Computed values

[LDA] Br₆KNaTe (112̄0) in P312, slab thickness = 14.7 Å: ionization potential (IP) = 6.1 eV
[BEEF-vdW] SnGeSe4 in P21/m, sheet, 1 layer: ionization potential (IP) = 6.0 eV
[AM05] PdTa (110) in P4/mmm, slab thickness = 7.9 Å: calculated E_g = 0.0 eV
[r²SCAN] Al₅GaN₅P in R3, Ge replacing Al (GeAl) (site 1 of 3), substituted fraction x = 1/10: energy of substitution = 4.1 eV